Computed values

At the HSE06 ΔSCF on r2SCAN+rVV10 geometries level, a C atom (in C10H11HfO; bonded to H, 2 C and Hf; one of 10 alike) of the adsorbed product of the step O-Hf(C5H5)2Cl* + H2O → O-Hf(C5H5)2(OH)* + HCl (earlier: HfCp2Cl2 binds at O-H and loses Cl as HCl) on α-cristobalite SiO2(101) surface with 4.9 single silanol groups per nm² (0.61 nm⁻² coverage) (remark: not checked against measurements; the product may have lower forms) shows a core-level C 1s binding-energy shift (relative to C bonded to H, 2 C and Hf in gaseous HfCp2Cl2) of -0.21 eV.
According to RPBE ΔSCF on r2SCAN+rVV10 geometries, a C atom (bonded to 2 C and S) of intact adsorbed PhSH on Mo(110), with half a layer of O in threefold hollows (2×1) (coverage 0.89 per nm²) (remark: not checked against measurements) has a core-level C 1s binding-energy shift (relative to C bonded to 2 C and S in gaseous PhSH, after adding the adsorbate-free surface's work function) of -1.08 eV.
At the PBEsol ΔSCF on r2SCAN+rVV10 geometries level, a C atom (bonded to N and 3 C) of intact adsorbed tBuNH2 on Ru(0001)-p(2×2)-O (θ = 1/4, hcp sites) (0.99 nm⁻² coverage) (remark: not checked against measurements; the hole is probably overscreened in this small cell) shows a core-level C 1s binding-energy shift (relative to C bonded to N and 3 C in gaseous tBuNH2, after adding the adsorbate-free surface's work function) of -0.23 eV.
According to PBEsol ΔSCF on r2SCAN+rVV10 geometries, a C atom (bonded to H and 2 C; one of 2 alike) of intact adsorbed benzene on p(2×2) asymmetric-dimer reconstruction of clean Si(100) (0.85 nm⁻² coverage) (remark: not checked against measurements) has a core-level C 1s binding-energy shift (relative to C bonded to H and 2 C in gaseous C6H6) of -1.29 eV.
According to HSE06 ΔSCF on r2SCAN+rVV10 geometries, a C atom (in C2H6HfO2; bonded to 3 H and O; C-O 1.43 Å) of the adsorbed product of the step O-H* + O-Hf(OMe)3* → (O)2Hf(OMe)2* + MeOH (earlier: Hf(OMe)4 monomer binds at O-H and loses OMe as MeOH) on hydroxylated monoclinic HfO2(-111), with 2.3 terminal OH and 2.3 bridging OH per nm² (coverage 0.76 per nm²) (remark: not checked against measurements; the product may have lower forms) has a C 1s core-level shift vs. C bonded to 3 H and O in gaseous hafnium tetramethoxide of -1.09 eV.
At the RPBE ΔSCF on r2SCAN+rVV10 geometries level, a C atom (bonded to 3 H and Si; one of 2 alike) of intact adsorbed SiMe2(NMe2)2 on clean (110)-oriented RuAl surface (1.00 nm⁻² coverage) (remark: not checked against measurements; the hole is probably overscreened in this small cell) shows a C 1s CLS (reference: C bonded to 3 H and Si in gaseous BDMADMS, adsorbate-free surface WF added) of -0.44 eV.
According to r2SCAN ΔSCF on r2SCAN+rVV10 geometries, a C atom (bonded to 3 H and C) of intact adsorbed BuSH on pristine iridium (111) substrate (0.98 nm⁻² coverage) (remark: not checked against measurements) has a core-level C 1s binding-energy shift (relative to C bonded to 3 H and C in gaseous BuSH, after adding the adsorbate-free surface's work function) of -0.86 eV, an initial-state part of the C 1s shift (relative to C bonded to 3 H and C in gaseous BuSH, after adding the adsorbate-free surface's work function) of 0.96 eV and a final-state (screening) part of the C 1s shift (relative to C bonded to 3 H and C in gaseous BuSH, after adding the adsorbate-free surface's work function) of -1.82 eV.
According to HSE06 ΔSCF on r2SCAN+rVV10 geometries, a C atom (bonded to O and 2 C; one of 2 alike) of intact adsorbed acetylacetone (enol) on amorphous Al2O3 surface with OH at an areal density of 7.2 nm⁻² (0.90 nm⁻² coverage) (remark: not checked against measurements; one small patch, and a learned potential made the glass; the surface is metastable, as it has a lower form; less sure, as electrons probably drifted into a level that the hole pulls down) has a C 1s CLS (ref. C in gas-phase acacH, bonded to O and 2 C, heavy-neighbour distances 1.31, 1.38 and 1.49 Å) of 0.34 eV.
At the RPBE ΔSCF on r2SCAN+rVV10 geometries level, a C atom (bonded to 3 H and C; one of 2 alike) of intact adsorbed acetone on bare TiN(100) (coverage 0.86 per nm²) (remark: not checked against measurements; the hole is probably overscreened in this small cell) shows a core-level C 1s binding-energy shift (relative to C bonded to 3 H and C in gaseous acetone, after adding the adsorbate-free surface's work function) of -3.54 eV.
According to PBEsol ΔSCF on r2SCAN geometries, a Ta_i center in 4H-SiC (4H polytype, charge -1, atom: C with 4 Si at 1.86 to 2.03 Å and 1 Ta at 2.37 Å, 2.4 Å from the defect) (remark: such values missed their lab check) has a C 1s XPS chemical shift vs. the equivalent site in the defect-free crystal of -0.04 eV and a ΔEB(C 1s) relative to the perfect-crystal C site average of -0.01 eV.
According to HSE06 ΔSCF on r2SCAN+rVV10 geometries, a C atom (in C4H10AlO; bonded to 3 H and Al) of the adsorbed product of the step N-H* + AlMe2(OiPr) → N-AlMe(OiPr)* + CH4 on AlN(10-10), with one NH2 on each top Al and one H on each top N (coverage 1.08 per nm²) (remark: not checked against measurements; the product may have lower forms) has a C 1s BE shift from the gas-phase DMAI value for C with bonds to 3 H and Al of -1.67 eV.